Calculated properties

At the PBE0-D3(BJ)//ωB97X-D3(BJ) level, gaseous InMe3(SMe2) (name: (dimethyl sulfide)trimethylindium) (remark: not checked against measurements; the ion is at best metastable) shows a VDE (anion optimizes to a loose complex of fragments) of 1.14 eV.